Crystal, Space group, System, Theory, Remark, ΔE_sub [eV]
intermetallic Mn3Fe6PdNi2, P4mm, "Ge replacing Ni (next to 8 Fe and 4 Mn), 1 in 8", GGA-PBEsol, "doubtful: the cells may be in different spin or electronic states, so their differences needn't come from the stated change", -0.70